{"formula": "Ag2Zn2AlGaTe6", "sg": "P1, No. 1", "case": "P = 3 GPa", "xc": "PBEsol", "remark": "without LO-TO splitting", "maximum zone-center phonon frequency (no LO-TO splitting) [1/cm]": 343}
{"formula": "RbCuS", "sg": "P63/mmc, No. 194", "xc": "HSE03", "wavenumber of the lowest-lying optical phonon at the Brillouin zone centre (negative if imaginary) [1/cm]": 58.86}
{"formula": "MgPo (magnesium polonide)", "sg": "F-43m, No. 216", "xc": "PBEsol+SOC", "average volume per atom [Å^3/atom]": 36.8}
{"formula": "SrHfN2", "sg": "P4/nmm", "xc": "r2SCAN", "average volume per atom [Å^3/atom]": 16.6}
{"formula": "Ra2ZnWO6", "sg": "Fm-3m", "xc": "r2SCAN", "electron band mass [m₀]": 1.44}
{"formula": "Mg2Zn2TeS3", "sg": "Cm", "xc": "HSE06", "average volume per atom [Å^3/atom]": 23.5}
{"formula": "In2AlGaS4", "sg": "P1, No. 1", "xc": "PBEsol", "directionally averaged hole effective mass (harmonic mean) [m₀]": 0.474, "arithmetic mean of the Voigt and Reuss shear moduli [GPa]": 21.85, "E_VRH [GPa]": 54.32, "Voigt-Reuss-Hill Poisson ratio ν_VRH": 0.243, "longitudinal acoustic velocity (polycrystalline average) [km s⁻¹]": 3.968}
{"formula": "Y3GaAlSb5", "sg": "R3m", "xc": "PBEsol", "heat of formation [eV atom⁻¹]": -0.30}